ZrMnGe$_2$ in P4/nmm, tetragonal was studied in r²SCAN, where its shortest Mn–Ge bond length equals 2.56 angstrom, its shortest Ge–Ge distance equals 2.71 angstrom and its shortest Zr–Ge bond length equals 2.83 angstrom.

Within r²SCAN, ErMoB3 in #11 is found to have a shortest B–B distance of 1.77 angstrom, a shortest Mo–B bond length of 2.28 angstrom and a shortest Er–B bond length of 2.61 angstrom.

Within r²SCAN, alpha-yttrium trialuminide is found to have a shortest Al–Al distance of 2.73 angstrom and a shortest Y–Al bond length of 3.08 angstrom.

Fr$_2$ZnGe in Cmcm, orthorhombic was studied in r²SCAN, where its shortest Zn–Ge bond length equals 2.40 angstrom and its shortest Fr–Zn bond length equals 3.81 angstrom.

CsRbCaH$_4$ in I4mm, tetragonal was studied in r²SCAN, where its shortest Ca–H bond length equals 2.27 angstrom, its shortest Cs–H bond length equals 3.03 angstrom and its shortest Rb–H bond length equals 3.08 angstrom.

SrNiGa in P4/nmm was studied in r²SCAN, where its shortest Ni–Ga bond length equals 2.42 angstrom and its shortest Sr–Ni bond length equals 3.13 angstrom.

Within r²SCAN, Li2USe3 in #12 is found to have a shortest Li–Se bond length of 2.78 angstrom and a shortest U–Se bond length of 2.82 angstrom.

Within r²SCAN, Y$_4$Zn$_3$Sn in R$\bar{3}$m, rhombohedral is found to have a shortest Y–Zn bond length of 2.95 angstrom and a shortest Y–Sn bond length of 3.16 angstrom.

Cu2ZrBr6 in R-3 was studied in r2SCAN+rVV10, where its shortest Cu–Br bond length equals 2.36 angstrom and its shortest Zr–Br bond length equals 2.64 angstrom.

TlSb(SO4)2 in P-3 was studied in r²SCAN, where its shortest S–O bond length equals 1.45 angstrom, its shortest Sb–O bond length equals 2.29 angstrom and its shortest Tl–O bond length equals 3.04 angstrom.

ordered Cs$_{0.75}$Rb$_{0.25}$Br in Cmmm, orthorhombic was studied in r2SCAN+rVV10, where its shortest Rb–Br bond length equals 3.49 angstrom and its shortest Cs–Br bond length equals 3.57 angstrom.

Within r²SCAN, RbSb$_2$O$_4$(PO$_4$) in C2/c, monoclinic is found to have a shortest P–O bond length of 1.52 angstrom, a shortest Sb–O bond length of 1.93 angstrom and a shortest Rb–O bond length of 2.86 angstrom.